Calculated properties

Compound  Symmetry  Method  Result
F5H2NTe  P21, No. 4  r2SCAN+D3(BJ)  effective mass of electrons 0.87 mₑ
Al$_{4}$In$_{2}$N$_{5}$P  P3m1  r2SCAN  V/N 13.5 Å^3/atom